{"formula": "clean AlAs(110)", "case": "reaction As(CH3)3(g) → As(CH3)2* + CH3* (dissociative adsorption; As(CH3)2 goes to the As atom and CH3 to the Al atom) at two bonded surface atoms (bare Al and bare As), 1.36 nm² cell", "xc": "r2SCAN+rVV10", "remark": "charges from the smooth valence density", "Bader net charge of the atoms supplied by the gas, at the transition state [e]": -0.34, "net Bader charge on the gas-derived atoms with the products adsorbed [e]": -0.62}
{"formula": "clean rutile GeO2(110) surface", "case": "etch step COF2(g) → COF (on 1 O) + F (on 1 Ge) (COF2 breaking its C-F bond), in-plane cell area of 1.07 nm²", "xc": "r2SCAN+rVV10", "remark": "sensitive to the slab's thickness; charges from the smooth valence density", "total Bader charge Q of the gas-derived atoms in the TS structure [e]": -0.11, "net Bader charge on the atoms originating from the gas, with the products adsorbed [e]": -0.14}